[r2SCAN ΔSCF on r2SCAN+rVV10 geometries] bare NiSi(010), in the setting Pnma, whose b is the shortest axis, Sn atom (in C6H18N3Sn; bonded to 3 N, and to Ni of the surface) of reacted Sn(NMe2)4 (split into C6H18N3Sn (on Ni and Si) and C2H6N (on Si)), coverage 0.44 per nm² (remark: its lab check passed, but had no case like this; the thin slab distorts; the surface is metastable, as it has a lower form; its calibration, in a metal, may not carry over; other products may be lower): BE(Sn 3d5/2) relative to the Fermi edge with single-line experimental calibration = 486.14 eV